First-principles data

With rev-vdW-DF2, we obtain for SiCl3F* dissociation to SiCl2F* + Cl* on the CoSi2(110) surface exposing both Co and Si (remark: not checked against measurements) a ΔrE for separately adsorbed species of -0.91 eV.

With r2SCAN on HSE06 geometries, we obtain for Co on Ti's site in tetragonal SrTiO3 (space group I4/mcm) (charge 0, spin 1/2, about C1 symmetry, nucleus: Co with 6 O at 1.82 to 1.95 Å, part of the defect and with the most spin) (remark: transition-metal guests' couplings missed their lab check; some of the distortion may be the host's own; the orbital term is left out, and may be large; in a test radical the isotropic part was over 25% off the all-electron value) an A_iso(⁵⁹Co) of -104 MHz and a ⁵⁹Co dipolar hyperfine term A_dip (A∥ = A_iso + 2A_dip) of -152 MHz.

Calculations on a supported Mn_5 cluster on θ-TaN(0001) terminated by a complete NH layer at the next N positions (lowest total energy among the structures sampled, no cluster-surface reaction) with RPBE (remark: the same calculation in r2SCAN+rVV10 missed its lab check; rests on an intact structure that is metastable against reacting with the surface; an idealized termination) yield a binding energy per atom relative to isolated adatoms (positive = bound) of -0.15 eV, an energy required to detach a single atom from the cluster onto the bare surface as an isolated adatom of -0.17 eV and an average energy per atom needed to remove all atoms of the cluster from the surface to vacuum as free atoms of 1.61 eV.

Calculations on the Sr_Zr defect in baddeleyite (ZrO2) (M_tot = 2 μ_B at q = +2, M_tot = 1 μ_B at q = +1, metastable state at q = +1) with DFT-HSE06 (remark: the same atoms are lower as another defect; the host also self-traps holes; such energies were too low in their lab check) yield an optical ionization energy (vertical) for hole detrapping from charge +2 of 1.80 eV.

Calculations on Be on B's site next to Be on B's site in h-BN (space group P63/mmc) (at the measured lattice, charge 0, spin 1, about C1 symmetry, nucleus: Be with 3 N at 1.55 to 1.59 Å, part of the defect, 1.59 Å from the atom with the most spin) with DFT-HSE06 yield an isotropic hyperfine coupling constant for ⁹Be of 2.46 MHz, a ⁹Be anisotropic hyperfine parameter b (A∥ = a + 2b) of -0.86 MHz, a ⁹Be nuclear quadrupolar coupling constant CQ of 2.40 MHz, a η of 0.29, a net spin within the atom's Voronoi cell of 0.015 electrons and a PAW-sphere s spin population of the atom of -0.003 electrons.

Calculations on one H2 molecule in non-crystalline In2O3 with transition-state theory on rev-vdW-DF2 on r2SCAN+rVV10 geometries (remark: not checked against measurements; a learned potential made the glass; for the intact gas, which may also react with the glass; uncertain by an order of magnitude or more; a real film may be far more permeable; in some cells a lower path may be missing, or the barrier is only a lower bound for its path) yield a log₁₀[P/(mol m⁻¹ s⁻¹ Pa⁻¹)] for the dilute gas at 25 °C, 5-cell median of -50.5, a log₁₀[P/(mol m⁻¹ s⁻¹ Pa⁻¹)] for the dilute gas at 200 °C, 5-cell median of -36.9 and a log₁₀[P/(mol m⁻¹ s⁻¹ Pa⁻¹)] for the dilute gas at 400 °C, 5-cell median of -30.0.

With r2SCAN molecular dynamics, we obtain for the recoil ejection of HfCl4 from the surface of initially bare amorphous HfO2, then modified (O replaced by 2 Cl: 7.5 per nm²) (kick along the outward normal to the group HfCl4 as a whole with ligands that it shared with its neighbours, which has 2 Hf-Cl and 1 Cl-Hf bonds to the surface and whose Hf lies 1.39 Å below the highest atom, 1.19 nm² cell at 0 K, one trajectory after a recoil of 5.693 eV) (remark: a learned potential made the glass) an increase in potential energy at t = 29.04 fs of 0.58 eV, an increase in potential energy at t = 59.04 fs of 0.84 eV, an increase in potential energy at t = 95.04 fs of 1.07 eV, an increase in potential energy at t = 131.04 fs of 1.68 eV, an increase in potential energy at t = 167.04 fs of 1.59 eV and an increase in potential energy at t = 206.04 fs of 1.82 eV.

With DFT-r2SCAN, we obtain for interstitial H in amorphous In-Ga-Mg oxide (In:Ga:Mg = 1:1:1) (154-atom sample no. 1, Fermi level at the conduction band minimum, against ½H2) (remark: a learned potential made the glass; the activation energy is too high, to judge by measurements on In-Ga-Zn oxides; corrected for the glass's own relaxation) a formation plus migration energy for long-range diffusion, from the lowest-energy site, charge state +1 of 0.50 eV.

Calculations on a surface O atom (bonded to 2 Si, and to Ta of the adsorbate; 0.3 Å below the adsorbate-free surface's top heavy atom) beside intact adsorbed Ta(NMe2)5 on dried non-crystalline SiO2 with strained, surface-exposed Si and free OH at an areal density of 1.4 nm⁻² (surface concentration Γ = 0.69 nm⁻²) with HSE06 ΔSCF on r2SCAN+rVV10 geometries (remark: its lab check passed, but had no case like this; one small patch, and a learned potential made the glass; the surface is metastable, as it has a lower form; at best metastable, as a reacted form is lower) yield an EB(O 1s) (adsorbate-free surface E_vac = 0, calibrated to one experimental line) of 537.44 eV and an O 1s binding energy shift relative to the substrate peak of -0.72 eV.

With PBEsol on r2SCAN geometries, we obtain for the Rh_i defect in TaTiN2 (space group I41/amd, no. 141) (alloy with an ordered atomic arrangement) (remark: not checked against measurements) a dissolution energy of Rh, referenced to bulk Rh of 8.16 eV.

Calculations on the band of the symmetric C-H stretch of CH2 bonded to C and N (mixed with the C-H stretch of CH3 bonded to N; one mode per cell) at the reacting site after the step N-Hf(NH2)(NEtMe)2* + NH3 → N-Hf(NH2)2(NEtMe)* + HNEtMe (earlier: Hf(NEtMe)4 binds at N-H and loses NEtMe as HNEtMe, then NH3 replaces the grafted group's NEtMe with NH2, releasing HNEtMe) on (0001)-oriented β-Si3N4 with 6.0 NH2 and 6.0 NH surface species per nm² (1.5 nm² per periodic cell) with r2SCAN+rVV10 (remark: such values missed their lab check in r2SCAN+rVV10; the product may have lower forms) yield a ν̃_harm of 2895 cm-1 and an anharmonicity-corrected wavenumber (Morse model) of 2756 cm-1.

Calculations on the reaction La* + Htfac(g) → La(tfac)* + H* (on O) (tfac = trifluoroacetylacetonate) at a top La atom (originally bonded to 6 O) on bare hexagonal La2O3(0001) (1.20 nm² cell) with r2SCAN+rVV10 (remark: not checked against measurements) yield an energy of reaction for ligand uptake of -2.12 eV.

Calculations on GaAlAs2 (P-4m2) with Zn on 6.25% of the Al sites (6.8×10²⁰ cm⁻³) (ordered alloy, periodic array of neutral dopants, at the undoped r2SCAN lattice, no spin-orbit coupling) with LAK on r2SCAN geometries (remark: not checked against measurements) yield a doping-induced valence band edge shift (aligned at the host cores) of 0.106 eV, a valence-band-edge spectral weight after doping of 95 %, a projection of the VBM state onto Zn of 2.6 %, a dopant-induced CB edge shift (host-core reference) of 0.041 eV, a fraction of spectral weight preserved at the conduction band edge of 98 % and a percentage contribution of zinc to the conduction band minimum (CBM) of 0.2 %.

Calculations on Si–Si bond cleavage in the silicon cluster model SiH2(OH)-SiH3 by HF2⁻ in the presence of NH4⁺ in aqueous solution (3 extra explicit H2O, [preassociated etchant] = 1 M, associative mechanism) with PBE0-D3(BJ)/SMD//B3LYP-D4 (remark: this method missed its lab check; in ωB97M-V/SMD it lies below a neighboring minimum, so is no barrier from that side) yield a G(TS4) − G(separated reactants) for H transfer at 25 °C of 50.8 kJ/mol.

Calculations on the Li_i defect in TiSi (space group Pnma, no. 62) with DFT-r2SCAN (remark: not checked against measurements) yield a dissolution energy of Li, referenced to bulk Li of 2.78 eV.

Calculations on the Mo_Si defect in 4H-SiC (space group P63mc, no. 186) (4H polytype, quasi-cubic silicon site, q = +1, 1 unpaired spin) with DFT-PBEsol (remark: rough, as its electronic state depends on the k-points) yield a dNN(Mo–C) of 1.97 angstrom, a distance from Mo to each of its 2nd to 3rd closest C neighbors of 1.98 angstrom and a d(Mo–C) for the 4th nearest C atom of 2.00 angstrom.

Calculations on C on O's site next to Y on Zr's site in HfZrO4 (space group Pc) (polar orthorhombic phase, Hf and Zr in alternate (001) planes, charge +2, at a 4-fold site of O, C1 symmetry) with RPBE at r2SCAN's lattice yield an interatomic distance d_C–O from the defect C, averaged over 2 adjacent O atoms of 1.399 angstrom.

Calculations on the decomposition of *Al(CH3)3 to *Al(CH3)2 and *CH3 over Al-terminated θ-CuAl2(001) already covered by 6.8 I adatoms per nm² (slab cell with a surface area of 1.46 nm²) with harmonic transition-state theory on RPBE//rev-vdW-DF2 (remark: the surface itself rearranges; the layer rearranges into a higher form than its reference, and a lower one may exist; any barrier to entering the layer is left out; only an estimate, as no saddle converged) yield a log10 γ (reaction probability per gas-phase collision with the surface, no blocking by the layer, 300 °C) of -18.7.

Calculations on the Tc_Sn defect in rutile SnO2 (space group P42/mnm, no. 136) (charge 0, spin 3/2, about D2h symmetry, nucleus: Tc with 6 O at 2.02 to 2.03 Å, part of the defect and with the most spin) with PBEsol on HSE06 geometries (remark: transition-metal guests' couplings missed their lab check; the orbital term is left out, and may be large) yield an isotropic ⁹⁹Tc hyperfine coupling a of -216 MHz and a ⁹⁹Tc dipolar hyperfine constant b (A∥ = a + 2b) of -6.34 MHz.

Calculations on the O_C-v_C complex in cubic diamond (C) (lowest-energy configuration for each charge state) with DFT-HSE06 (remark: it may have changed its form) yield a formation energy shift for q = +1 at EF = EV under -2% in-plane biaxial strain on (001), energetically preferred orientation of 4 meV.

Calculations on an O atom (neighbours Ga at 1.88 Å (which has 4 O), Zn at 1.95 Å (4 O), In at 2.16 Å (6 O)) in amorphous In-Ga-Zn oxide (In:Ga:Zn = 1:1:4) (defect-free, quenched sample 6, 1 eV broadening, energy scale calibrated to ZnO's measured peak) with LAK with a full core hole on r2SCAN geometries (remark: such values missed their lab check; a learned potential made the glass) yield an oxygen K-edge photoabsorption onset (defined by σ reaching 0.25 Mb) of 531.82 eV, an O K-edge XAS centroid (528–548 eV) of 538.42 eV, a 1st peak energy in O K-XANES (of 2 peaks) of 533.5 eV and a photon energy of O K-edge absorption peak 2 of 2 of 538.1 eV.

Calculations on an O vacancy with added 2 F near the interface of SiO2 on Si0.75Ge0.25(001) strained to Si (0.4 Å deep in a-SiO2, measured from interface 1) with HISS (remark: one site in one model; not checked against measurements) yield a final-minus-initial energy of the passivation reaction, exchanging atoms with molecular F2, at EF = Ev + Eg/2 of Si0.75Ge0.25 of -8.88 eV and a passivation reaction energy (negative if exothermic) from 2 HF, releasing H2 (Fermi level at mid-gap of Si0.75Ge0.25) of -2.80 eV.

With ωB97M-V/SMD//B3LYP-D4, we obtain for Si–N bond cleavage in Si(OH)F2-NHSiH3 (a silicon nitride cluster model) by HF2⁻ with NH4⁺ in aqueous solution (3 extra explicit H2O, [preassociated etchant] = 1 M, associative mechanism) (remark: this method missed its lab check; the change with temperature is unreliable; ωB97M-V's Si-N barriers are far below those from measured etch rates) a Gibbs energy of activation at 80 °C taken as the largest increase from the reactants or any preceding minimum of 37.5 kJ/mol and a log₁₀(k_TST/s⁻¹) per bond (80 °C, [preassociated etchant] = 1 M) of 7.3.

With RPBE//rev-vdW-DF2, we obtain for the reaction CoH(PF3)4(g) + 2 O2(g) → Co(s) + 4 POF3(g) + 1/2 H2(g) (remark: this method missed its lab check, putting depositions too far uphill) a ZPE-uncorrected reaction energy (electronic energies only) of -8.86 eV, a reaction free energy at 200 °C with each gas at 1 bar of -9.73 eV, a reaction free energy at 300 °C with each gas at 1 bar of -9.90 eV and a reaction free energy at 400 °C with each gas at 1 bar of -10.06 eV.